First-principles data

| Crystal | Space group | Theory | Remark | Formation energy referenced to the I4/mmm phases of KCO and RbCO [meV atom⁻¹] |
|---|---|---|---|---|
| orthorhombic ordered Rb0.75K0.25CO | Amm2 | SCAN | doubtful: it includes the strain energy of another functional's geometry | 5.364 |